{"formula": "CaHf5Pd", "sg": "I4/mmm", "xc": "r²SCAN", "magnetic moment [μ_B/atom]": 0.00}
{"formula": "TiIrF5", "sg": "P-1", "xc": "r²SCAN+U", "magnetic moment [μ_B/atom]": 0.00}
{"formula": "Ti15FeC15N", "sg": "R-3m", "xc": "r²SCAN", "magnetic moment [μ_B/atom]": 0.00}
{"formula": "Sn2SbO6", "sg": "C2/c", "xc": "r²SCAN+rVV10", "magnetic moment [μ_B/atom]": 0.00}
{"formula": "Ba3Ni3As4", "sg": "P-62m", "xc": "r²SCAN", "magnetic moment [μ_B/atom]": 0.00}
{"formula": "ScTi2Mn", "sg": "Immm", "xc": "r²SCAN", "magnetic moment [μ_B/atom]": 0.05}
{"formula": "WMo2N6", "sg": "P-62m", "xc": "r²SCAN", "magnetic moment [μ_B/atom]": 0.00}
{"formula": "BiCo2GaO5", "sg": "Cmcm", "xc": "r²SCAN+U+rVV10", "magnetic moment [μ_B/atom]": 0.00}